Calculated properties

Within PBEsol ΔSCF on r2SCAN+rVV10 geometries, a surface W atom (bonded to 10 W, and to Si of the adsorbate; level with the adsorbate-free surface's top heavy atom) beside reacted SiF4 (split into F3Si (on W) and F (on W)) on bare W(110) (coverage 0.88 per nm²) (remark: its lab check passed, but had no case like this; other products may be lower) is found to have an EB(W 4f7/2) (EF = 0, calibrated to one experimental line) of 30.89 eV and a W 4f7/2 binding energy shift relative to the substrate peak of -0.50 eV.